Computed values

Crystal  Symmetry  Theory  Energy of formation [eV per atom]
ZnTc₄Nb₃Si  I4mm, no. 107  DFT-PBEsol  -0.30
InRh₂Sc  P4/mmm, no. 123  DFT (r2SCAN)  -0.91